Computed values

- amorphous Ga-Zn mixed oxide with a molar Ga-to-Zn ratio of 1:2, Ga atom (neighbours O at 1.85, 1.92, 1.94, 2.05 and 2.08 Å; nearest metal Ga at 2.79 Å; 5.01 Å from the defect) at an O vacancy holding one H (charge 0; as H on metal; the missing O was bonded to 4 Zn; nearest metals Zn at 1.5 Å, Zn at 1.6 Å, Zn at 1.8 Å, Zn at 2.4 Å and Zn at 3.5 Å): LAK on r²SCAN geometries (remark: not checked against measurements; a learned potential made the glass; the isotropic part lacks core polarization; this form is never the stable one in HSE06) Fermi contact term of the ⁶⁹Ga nucleus 29.6 MHz, gallium-69 principal hyperfine value of least magnitude 27.2 MHz, intermediate-magnitude principal value of the ⁶⁹Ga hyperfine tensor 27.7 MHz, largest-magnitude principal component of the gallium-69 hyperfine interaction 33.8 MHz
- amorphous In-Zn oxide (In:Zn = 1:3), hydroxyl's H at interstitial H (charge -1; with two electrons trapped on metals): LAK on r²SCAN geometries (remark: such values missed their lab check, which had only other elements; a learned potential made the glass; most sites may ionize in a larger cell; most sites include a lasting rearrangement of the glass; most sites are probably less stable than at charge +1) avg. absolute ²H QCC (C_Q, 29 sites) 0.229 MHz, ²H quadrupole coupling e²qQ/h (C_Q), smallest magnitude among 29 sites 0.085 MHz, largest ²H NMR quadrupolar coupling magnitude C_Q in a set of 29 sites 0.301 MHz, ²H NQCC (C_Q) magnitude scatter (1σ, N = 29 sites) 0.055 MHz, site-averaged ²H NMR quadrupolar coupling magnitude C_Q (3 sites whose oxygen is bonded to 2 indium and 1 zinc neighbours) 0.202 MHz, site-averaged ²H NMR quadrupolar coupling magnitude C_Q (14 sites whose oxygen is bonded to 1 indium and 2 zinc neighbours) 0.222 MHz